Simulation summary

When monoclinic Sc3ReO (C2/m) is calculated with Ziman's formula (on r2SCAN's electron-phonon coupling, with PBEsol's spin-orbit correction), the (1/ρ)(dρ/dT) of the phonon-limited resistivity at room temperature in r2SCAN with any SOC correction is 0.392 % per K.

We ran Ziman's formula (on r2SCAN's electron-phonon coupling, with PBEsol's spin-orbit correction) on cubic TiV4W (F-43m) and found that its (1/ρ)(dρ/dT) of the phonon-limited resistivity at room temperature in r2SCAN with any SOC correction is 0.375 % per K.

When tetragonal PdAu3 (I4/mmm) is calculated with Ziman's formula (on r2SCAN's electron-phonon coupling, with PBEsol's spin-orbit correction), the (1/ρ)(dρ/dT) of the phonon-limited resistivity at room temperature in r2SCAN with any SOC correction is 0.346 % per K.

We ran Ziman's formula (on r2SCAN's electron-phonon coupling, with PBEsol's spin-orbit correction) on orthorhombic Y3GeTe2 (Immm) and found that its (1/ρ)(dρ/dT) of the phonon-limited resistivity at room temperature in r2SCAN with any SOC correction is 0.354 % per K.

When Sr2PtIn3 (Cm) (spin-orbit: if heavy) is calculated with Ziman's formula (on r2SCAN's electron-phonon coupling, with PBEsol's spin-orbit correction), the (1/ρ)(dρ/dT) of the phonon-limited resistivity at room temperature in r2SCAN with any SOC correction is 0.342 % per K.

When hexagonal Ti5Sn3 (P63/mcm) is calculated with Ziman's formula (on r2SCAN's electron-phonon coupling, with PBEsol's spin-orbit correction), the (1/ρ)(dρ/dT) of the phonon-limited resistivity at room temperature in r2SCAN with any SOC correction is 0.361 % per K.

We ran Ziman's formula (on r2SCAN's electron-phonon coupling, with PBEsol's spin-orbit correction) on W2AlSi3 (P4mm) and found that its (1/ρ)(dρ/dT) of the phonon-limited resistivity at room temperature in r2SCAN with any SOC correction is 0.404 % per K.

We ran Ziman's formula (on r2SCAN's electron-phonon coupling, with PBEsol's spin-orbit correction) on orthorhombic ordered HfGe1.5Si0.5 (Pmma) and found that its (1/ρ)(dρ/dT) of the phonon-limited resistivity at room temperature in r2SCAN with any SOC correction is 0.372 % per K.

We ran Ziman's formula (on r2SCAN's electron-phonon coupling, with PBEsol's spin-orbit correction) on tetragonal CaAg2Au4 (I4/mmm) and found that its (1/ρ)(dρ/dT) of the phonon-limited resistivity at room temperature in r2SCAN with any SOC correction is 0.342 % per K.

We ran Ziman's formula (on r2SCAN's electron-phonon coupling, with PBEsol's spin-orbit correction) on trigonal TaWC (P3m1) and found that its (1/ρ)(dρ/dT) of the phonon-limited resistivity at room temperature in r2SCAN with any SOC correction is 0.399 % per K.

We ran Ziman's formula (on r2SCAN's electron-phonon coupling, with PBEsol's spin-orbit correction) on monoclinic Sc4SbTe4 (C2/m) and found that its (1/ρ)(dρ/dT) of the phonon-limited resistivity at room temperature in r2SCAN with any SOC correction is 0.363 % per K.

When orthorhombic LuPtAl (Pnma) is calculated with Ziman's formula (on r2SCAN's electron-phonon coupling, with PBEsol's spin-orbit correction), the (1/ρ)(dρ/dT) of the phonon-limited resistivity at room temperature in r2SCAN with any SOC correction is 0.358 % per K.